TaPt (P4/nmm) by HSE12s -> density of states within about 0.4 eV of the Fermi energy 0.363 states/eV per atom
Sc₃BSn (Pm3̄m), C(B), 12.5% C by r2SCAN -> lattice parameter a 4.633 angstrom, average of the 6 shortest interatomic distances from the doping site 2.287 angstrom, per-atom volume change ΔV/V0 -0.886 %
SrI2 (R-3m), sheet, 1 layer by evGW0@r2SCAN -> calculated band gap 7.77 eV
Ba₂AuN (R3̄m), (112̄0) face, 18.0 Å film by HSE12s+SOC (remark: doubtful: it includes the strain energy of another functional's geometry) -> surface energy γ 0.41 J/m²
Rb₂HOBr (P2₁/m), (100) face, 13.1 Å film by r2SCAN+D4 (remark: doubtful: it includes the strain energy of another functional's geometry) -> surface energy γ 0.22 J/m²
Co₂Pt₆Ni (Fmmm) by MACE-MPA-0 (machine-learned potential) -> volume 14.3 Å³ per atom
MgCu₂SiS₂Se₂ (Fmm2), (110) face, 5.5 Å film by N12-SX -> calculated band gap 2.72 eV
ordered Mg₀.₄Cd₀.₂Zn₀.₄Se (R3m), (112̄0) face, 8.2 Å film by HLE16 -> calculated lowest direct band-gap energy E_dir 3.066 eV